First-principles data

Cmcm YGe(001)/R3c BaB₂O₄(112̄0) stack by r2SCAN+rVV10 with HSE06 band edges (remark: this method failed a lab check: a barrier's change between two metals on one substrate) -> n-SBH 1.59 eV, p-SBH 5.14 eV
BAs(001)–HfRh₃ interface by r²SCAN -> areal energy density of the interface 0.71 J m⁻²
ZrNi on Si(001) by r²SCAN -> areal energy density of the interface -0.35 J m⁻²
vertical GaS/WTeS heterostructure of monolayers by r2SCAN+rVV10 -> binding energy E_b 15.22 meV/Å^2, interlayer separation 3.425 Å, interface dipole (ID) -0.066 eV
c-BN(001)–Cu₂As interface by r²SCAN -> areal energy density of the interface 4.14 J m⁻²
CdSe(101̄0)–TiSi interface by r²SCAN -> areal energy density of the interface 0.80 J m⁻²
R3̄m YOF(0001) covered by I4₁/amd YSi₂(103) by r2SCAN+rVV10 -> smallest cross-interface atomic separation 2.33 Å, dipole-induced potential shift at the interface 0.69 eV
P3₁21 Te(101̄0) covered by C2/c Y₂SiO₅(101̄) by r2SCAN+rVV10 with HSE06 band edges -> E_v(film) - E_v(substrate) -3.09 eV, E_c(film) - E_c(substrate) 3.06 eV
Immm LiC(011) covered by Fd3̄m YRh₂(100) by r2SCAN+rVV10 (remark: this method failed a lab check: work of separation) -> work per unit area to separate the interface into two free surfaces 1.87 J m⁻²
Ru(0001)/ZnO(112̄0) (wurtzite type) by r2SCAN+rVV10 -> interface spacing 2.09 Å
Pa-3 CuS2(100) on C2/c Ba2ZnO3(001) by r2SCAN+rVV10 -> smallest cross-interface atomic separation 1.63 Å, dipole-induced potential shift at the interface 2.78 eV
β-Al₀.₂₅In₀.₅Ga₁.₂₅O₃/β-AlGaO₃ heterojunction on β-Ga₂O₃(010) by a dielectric-dependent hybrid + SOC -> E_c(second layer) - E_c(first layer) 1.398 eV, calculated bandgap of the first layer 4.582 eV, calculated bandgap of the second layer 6.116 eV
Re on Ge(001) by r²SCAN -> areal energy density of the interface 1.55 J m⁻²
Fm3̄m K₂O(110) covered by I4̄2m Cu₂CdGeTe₄(001) by r2SCAN+rVV10 -> work per unit area to separate the interface into two free surfaces 0.93 J m⁻², smallest cross-interface atomic separation 1.81 Å, dipole-induced potential shift at the interface 2.66 eV
GaN with an amorphous B₀.₅Si₀.₅O₁.₀₇N₀.₄₆ overlayer by dielectric-dependent PBE0 (remark: a learned potential made the glass) -> calculated band-gap energy of the gate insulator 7.592 eV
P-3m1 SrMg2N2(0001) on Fd-3m ZnRh2O4(111) by r2SCAN+rVV10 -> work per unit area to separate the interface into two free surfaces 2.53 J m⁻², smallest cross-interface atomic separation 2.01 Å, dipole-induced potential shift at the interface -0.24 eV